Crystal & Symmetry & Case & Method & Remark & Result \\
\hline
Ba2La2Si3Ge & Cm & - & MACE-MPA-0 (machine-learned potential) & - & energy of formation -0.62 eV/atom \\
MgHgZn2S4 & R3m & (11-20) surface, 5.9 Å film & DFT-r2SCAN & - & ionization energy 6.17 eV \\
trigonal Hf₃Co₂NiSi₃ & P3m1 & (112̄0) surface plane, 3.9 Å film & r²SCAN+rVV10 & - & work function 3.53 eV \\
tetragonal Sc₄Ru₃Pd & P4/mmm & - & DFT-r2SCAN & - & lattice constant a 4.538 Å; lattice constant c 6.433 Å \\
monoclinic ordered Ga₀.₅Al₀.₅As₀.₈₇₅Sb₀.₁₂₅ & Cm & neutral arsenic vacancy defect (site 1 of 7), 32-atom cell, from the pure elements & r²SCAN+rVV10 & doubtful: it includes the strain energy of another functional's geometry & defect formation energy 3.54 eV \\
tetragonal Cs₂GeF₂Cl₄ & I4/mmm & substitutional aluminum impurity at the germanium site, 1 in 4 & r²SCAN+rVV10 & - & computed widest gap near the Fermi level 3.287 eV; computed gap between filled and empty levels 0.000 eV \\
monoclinic Sr₄BiBr₅ & C2/m & - & GW (G₀W₀@r²SCAN) & - & computed widest gap near the Fermi level 2.530 eV; computed gap between filled and empty levels 2.530 eV \\
tetragonal PtNi₄ & I4/m & (110) surface plane, 8.0 Å film & DFT-HSE06 & doubtful: it includes the strain energy of another functional's geometry & surface energy 1.62 J/m2 \\